DFT results

* fluorinated m-HfO₂(1̄11) slab with 18.3 F atoms per nm² of surface, surface Hf atom (bonded to 3 O and 4 F, and to Cl of the adsorbate; 2.0 Å below the adsorbate-free surface's top heavy atom) beside intact adsorbed ZrCl4, surface coverage 0.76 nm⁻²: r²SCAN ΔSCF on r²SCAN+rVV10 geometries (remark: its lab check passed, but had no case like this; the surface is metastable, as it has a lower form; partly dissociated, with a bond stretched by over 18%; its calibration, in a metal, may not carry over; less sure, as electrons probably drifted into a level that the hole pulls down; less sure for a transition metal in a compound) EB(Hf 4f7/2) (adsorbate-free surface E_vac = 0, calibrated to one experimental line) 24.80 eV